## graphite(0001), one impact of a neutral 14 eV Ar atom, incident at 45° from the normal, on a line that passes 1.90 Å from C at the top and 1.47 Å from C at the top, slab at 0 K
r2SCAN molecular dynamics results
remark: not checked against measurements; one trajectory, not a mean
kinetic energy of the reflected argon atom: 6.30 eV
fraction of incident energy retained by the reflected Ar: 45.0 %
outgoing angle of the reflected argon atom with respect to the surface normal: 58 deg
total scattering angle of reflected Ar with respect to the incident beam direction: 77 deg

## pristine (1̄11) facet of m-HfO₂, one impact of a neutral 50 eV Ar atom, incident along the normal, on a line that passes 0.83 Å from O 1.0 Å below the top and 1.46 Å from Hf 1.5 Å below the top, slab at 0 K
r2SCAN molecular dynamics results
remark: not checked against measurements; one trajectory, not a mean
kinetic energy of the reflected argon atom: 3.86 eV
fraction of incident energy retained by the reflected Ar: 7.7 %
outgoing angle of the reflected argon atom with respect to the surface normal: 20 deg
total scattering angle of reflected Ar with respect to the incident beam direction: 160 deg

## Si(100)-(2×1), with one F on each dimer atom, one impact of a neutral 25 eV Ar atom, incident along the normal, aimed at a point 0.1 Å from the highest Si atom, on a line that passes 0.59 Å from F 1.5 Å above the top and 0.10 Å from Si at the top, slab at 0 K
r2SCAN molecular dynamics results
remark: not checked against measurements; one trajectory, not a mean
kinetic energy of the reflected argon atom: 0.75 eV
fraction of incident energy retained by the reflected Ar: 3.0 %
outgoing angle of the reflected argon atom with respect to the surface normal: 6 deg
total scattering angle of reflected Ar with respect to the incident beam direction: 174 deg

## bare Cu(111), one impact of a neutral 15 eV Ar atom, incident along the normal, aimed at a point 0.1 Å from the highest Cu atom, on a line that passes 0.10 Å from Cu at the top and 1.36 Å from Cu 2.1 Å below the top, slab at 0 K
RPBE molecular dynamics results
remark: not checked against measurements; one trajectory, not a mean
kinetic energy of the reflected argon atom: 2.67 eV
fraction of incident energy retained by the reflected Ar: 17.8 %